## ordered Ta<sub>1.5</sub>Nb<sub>0.5</sub>O<sub>5</sub> (space group Pm, no. 6), +3.6% biaxial strain in the (001) plane
r²SCAN results
remark: doubtful
hole conductivity effective mass (directional harmonic mean): 5.143 m0

## YIn<sub>5</sub>N<sub>6</sub> (space group P2/m, no. 10)
LAK results
remark: doubtful
hole conductivity effective mass (directional harmonic mean): 0.485 m0

## sodium chromium oxide (space group C2/m, no. 12), +3% uniaxial strain along [001], other dimensions held
r²SCAN results
hole conductivity effective mass (directional harmonic mean): 2.555 m0
maximum local spin moment: 2.823 μB

## Ge<sub>8</sub>S<sub>3</sub>Se<sub>4</sub>Te (space group Pm, no. 6)
rev-vdW-DF2 results
hole conductivity effective mass (directional harmonic mean): 0.460 m0

## alpha-quartz SiO2 (space group P3221), +2.4% biaxial strain in the (0001) plane
PBEsol results
remark: doubtful
hole conductivity effective mass (directional harmonic mean): 3.494 m0

## trigonal Mg3 S1 Se1 Te1 (space group No. 156), pressurized to 0.5 GPa
WC results
hole conductivity effective mass (directional harmonic mean): 0.462 m0

## LiHNb<sub>2</sub>O<sub>6</sub> (space group R3, no. 146), at 6 GPa
PBE results
hole conductivity effective mass (directional harmonic mean): 1.663 m0

## M'-lutetium orthotantalate (space group P2/c, no. 13), +3% biaxial strain in the (001) plane, other dimensions held
PBEsol results
hole conductivity effective mass (directional harmonic mean): 3.019 m0
elastic strain energy: 17.38 meV per atom
⟨σ<sub>∥</sub>⟩ (tension positive): 7.552 GPa